{"formula": "melt-quenched amorphous InGaZnO4 (quench rate 270 K/ps)", "case": "O atom (bonded to 3 In and 1 Ga at 1.92 to 2.39 Å), undefected host, quenched structure no. 1", "xc": "HSE06 on r2SCAN geometries", "remark": "such values missed their lab check; a learned potential made the glass", "quadrupole coupling C_Q of ¹⁷O [MHz]": 1.96}